{"compound": "cubic Os4TlSb12", "space_group": "#204", "method": "DFT (r2SCAN)", "E_form [eV atom⁻¹]": 0.0}
{"compound": "tetragonal La11AgAl6B60", "space_group": "#123", "method": "DFT (r2SCAN)", "E_form [eV atom⁻¹]": -0.6}
{"compound": "Ba6Al2O9", "space_group": "I4/m", "method": "r2SCAN+rVV10", "E_form [eV atom⁻¹]": -3.1}
{"compound": "Ti2WRe", "space_group": "Fm-3m", "method": "DFT (r2SCAN)", "E_form [eV atom⁻¹]": -0.1}